Calculated properties

Compound & Symmetry & System & Method & Remark & Result \\
\hline
rhombohedral Pb7Se5Te2 & R-3m, rhombohedral & - & PET-MAD-S 1.6 (machine-learned potential) & - & bulk modulus B0 44 GPa \\
Mg3Cu6AlGa2 & C2/m & - & PBEsol & - & V/N 13.8 Å3/atom \\
MgMnCu4Si2S8 & Pm & - & r2SCAN & - & ΔHf -0.80 eV/atom \\
tetragonal ZrTe (zirconium monotelluride) & P4/nmm, tetragonal & biaxial ε∥ = +2.4%, (001) plane & r2SCAN+D3(BJ) & without LO-TO splitting & highest Γ-point phonon frequency 194 cm^-1 \\
Ir3Si2Al & P4/mmm & - & PBEsol & - & elastic stiffness coefficient c33 400.3 GPa; elastic stiffness coefficient c44 66.25 GPa; polycrystalline Poisson's ratio ν (Hill average) 0.341; aggregate compressional wave velocity VP 5.249 km s⁻¹; S-wave velocity of the polycrystalline material 2.577 km s⁻¹; Debye temperature from elastic constants 364.1 K \\
MgHgZn2S4 & R3m & - & mBJ & - & calculated band-gap energy 2.16 eV \\
cubic NiCuZnAl & F-43m, cubic & - & PET-OMat-S (machine-learned potential) & - & arithmetic mean of the Voigt and Reuss shear moduli 50.15 GPa; polycrystalline Young's modulus (Hill) 133.8 GPa; elastic stiffness coefficient c11 157.1 GPa; elastic stiffness coefficient c12 123.6 GPa; elastic stiffness coefficient c44 100.1 GPa; polycrystalline Poisson's ratio ν (Hill average) 0.335 \\
trigonal Ti2TaAl3 & P-3m1, trigonal & - & r2SCAN & - & V/N 16.3 Å3/atom \\
hexagonal Ag3In & P6_3/mmc, hexagonal & with the lattice vectors of Pd3In & HSEsol+SOC & - & density of states within about 0.2 eV of the Fermi energy 0.258 states/eV per atom \\
trigonal CsRbLiInH6 & P3m1, trigonal & - & PET-OMat-S (machine-learned potential) & - & bulk modulus B0 15 GPa \\
tetragonal NbAgGa2 & P4/mmm, tetragonal & - & r2SCAN & - & resistivity ρ at 300 K 10.4 micro-ohm cm \\
Si4SeS5O2 & P1 & - & PBEsol & - & ΔHf -1.11 eV/atom \\
cubic Mg3HgS4 & P-43m, cubic & - & PBEsol & - & ΔHf -1.10 eV/atom \\
tetragonal Cd2PtAg & P4/mmm, tetragonal & - & PBEsol & - & V/N 17.3 Å3/atom \\
orthorhombic ScCoC2 & Amm2, orthorhombic & - & PBEsol & without LO-TO splitting & highest Γ-point phonon frequency 1360 cm^-1 \\
orthorhombic Ge2N2O & Imm2, orthorhombic & (001) in-plane biaxial strain of +1.6%, no out-of-plane cell relaxation & MACE-MPA-0+D3(BJ) (machine-learned potential) & - & strain energy Es 4.965 meV atom⁻¹; direction-averaged in-plane stress σip (positive for tension) 3.514 GPa \\